Simulation summary

VSeSH (Pm) by vdW-DF2 => heat of formation -0.50 eV per atom
ordered Sb2S1.5Te1.5 (P2/m) by TPSS (remark: doubtful: it includes the strain energy of another functional's geometry) => heat of formation -0.14 eV per atom
AgBiF4 (I41md) by PET-MAD-S 1.6 (machine-learned potential) => heat of formation -2.06 eV per atom
Ba2NH (P-3m1) by DFT-PBEsol => heat of formation -0.61 eV per atom
La4PdAg3 (P4/mmm) by DFT-HSE06 (remark: doubtful: it includes the strain energy of another functional's geometry) => heat of formation -0.42 eV per atom
LaYGa2Al2 (P-3m1) by DFT-r2SCAN => heat of formation -0.68 eV per atom
Cd4Hg6Se4TeS5 (Pm) by PET-OMat-S (machine-learned potential) => heat of formation -0.32 eV per atom
FeCoPd2Mn2Ni2 (P2/m) by PET-OMat-S (machine-learned potential) => heat of formation 0.06 eV per atom
LiHTe (Pmc21) by PBEsol+D3(BJ) (remark: doubtful: it includes the strain energy of another functional's geometry) => heat of formation -0.36 eV per atom
Sn5HgSe6 (C2/m) by PET-OMat-S (machine-learned potential) => heat of formation -0.37 eV per atom
Zr5Ti2N7 (I4/mmm) by DFT-PBEsol => heat of formation -1.88 eV per atom
Mg3ZnSi4N8 (P1) by DFT-PBEsol => heat of formation -1.22 eV per atom